Simulation summary

Formula & Case & Functional & Remark & Result \\
\hline
amorphous Ir72Ta18N10 & melt-quenched & PBEsol & a learned potential made the glass & typical N–N NN distance 2.82 Å; typical N-to-nearest-Ta distance 2.03 Å; typical N-to-nearest-Ir distance 2.04 Å; typical Ta–Ta NN distance 3.22 Å; typical Ta-to-nearest-Ir distance 2.63 Å; typical Ir–Ir NN distance 2.57 Å \\
amorphous-phase Ti₄₅W₃₀N₂₅ & amorphized by a melt-quench cycle & PBEsol & its elements have begun to separate, so it may depend on the cell's size; a learned potential made the glass & typical N–N NN distance 2.74 Å; typical N-to-nearest-W distance 2.14 Å; typical N-to-nearest-Ti distance 2.00 Å; typical W–W NN distance 2.58 Å; typical W-to-nearest-Ti distance 2.70 Å; typical Ti–Ti NN distance 2.75 Å \\